When monoclinic MgWO₄ (magnesium tungsten oxide) (space group C2/c) is calculated with r2SCAN+rVV10, the V_zz(Mg) is 1.13 ×10²¹ V/m², the η_Q(Mg) is 0.34, the absolute value of eQV_zz/h at the magnesium nucleus is 5.46 MHz, the position of the highest-frequency peak in the magnesium NQR spectrum is 1.60 MHz, the V_zz(W) is 30.0 ×10²¹ V/m² and the η_Q(W) is 0.25.
When hexagonal Mn₃Sn₂Ge (space group P6/mmm) is calculated with r2SCAN, the V_zz(Ge) is 25.0 ×10²¹ V/m², the η_Q(Ge) is 0.00, the absolute value of eQV_zz/h at the germanium nucleus is 119 MHz and the position of the highest-frequency peak in the germanium NQR spectrum is 19.8 MHz.
We ran r2SCAN on trigonal YMgCu₂Si₂ (space group P-3m1) and found that its V_zz(Y) is 0.37 ×10²¹ V/m², its η_Q(Y) is 0.00, its V_zz(Mg) is 0.00 ×10²¹ V/m², its V_zz(Cu) is 3.59 ×10²¹ V/m², its η_Q(Cu) is 0.00 and its absolute value of eQV_zz/h at the copper nucleus is 19.1 MHz.
We ran r2SCAN on tetragonal BaSrCa₂Ni (space group P4/mmm) and found that its V_zz(Ni) is 1.80 ×10²¹ V/m², its η_Q(Ni) is 0.00, its absolute value of eQV_zz/h at the nickel nucleus is 7.03 MHz and its position of the highest-frequency peak in the nickel NQR spectrum is 3.52 MHz.
We ran r2SCAN on NaBaZr2F11 (space group I41/a) and found that its V_zz(Na) is 1.29 ×10²¹ V/m², its η_Q(Na) is 0.35, its absolute value of eQV_zz/h at the sodium nucleus is 3.23 MHz, its position of the highest-frequency peak in the sodium NQR spectrum is 1.65 MHz, its V_zz(Ba) is -5.91 ×10²¹ V/m² and its η_Q(Ba) is 0.97.
When monoclinic CsK₅O (space group C2/c) is calculated with r2SCAN, the V_zz(Cs) is 12.7 ×10²¹ V/m², the η_Q(Cs) is 0.31, the absolute value of eQV_zz/h at the cesium nucleus is 1.06 MHz, the position of the highest-frequency peak in the cesium NQR spectrum is 0.224 MHz, the V_zz(O) is 1.04 ×10²¹ V/m² and the η_Q(O) is 0.27.
When orthorhombic CaYAgS₃ (space group Cmcm) is calculated with r2SCAN, the V_zz(Y) is 5.15 ×10²¹ V/m² and the η_Q(Y) is 0.15.
We ran r2SCAN on CaCF (space group C2/m) and found that its V_zz(Ca) is -1.18 ×10²¹ V/m², its η_Q(Ca) is 0.29, its absolute value of eQV_zz/h at the calcium nucleus is 1.17 MHz, its position of the highest-frequency peak in the calcium NQR spectrum is 0.247 MHz, its V_zz(C) is -6.85 ×10²¹ V/m² and its η_Q(C) is 0.03.